First-principles data

Compound	Method	Remark	Result
formation of Ta(NH)Br₂* and HBr* from Ta(NH)Br₃* and H* on the nitrogen-terminated (101̄1) facet of ε-TaN	harmonic transition-state theory on RPBE//rev-vdW-DF2	the path may rise further; only an estimate, as no saddle converged	log10 of the forward rate constant in s⁻¹ at 200 °C, per site at unit coverages -25.9; log10 of the forward rate constant in s⁻¹ at 300 °C, per site at unit coverages -18.6; log10 of the forward rate constant in s⁻¹ at 400 °C, per site at unit coverages -13.4; lg(k_rev/s⁻¹) at 300 °C, site-normalised, unit coverages -8.2
the reaction CH3CH2CH2CH3* → CH3CH2CH2CH2* + H* on Si-terminated NbSi2(10-12)	harmonic transition-state theory on optB88-vdW//rev-vdW-DF2	the same calculation in rev-vdW-DF2 missed its lab check on barriers; the surface itself rearranges	log10(k1/s⁻¹), forward step, T = 200 °C -0.7; log10(k1/s⁻¹), forward step, T = 300 °C 1.5; log10(k1/s⁻¹), forward step, T = 400 °C 3.0; lg(k_rev/s⁻¹) at 300 °C, site-normalised, unit coverages 0.2; log10 γ at 300 °C, γ = reaction probability per gas-surface collision -9.9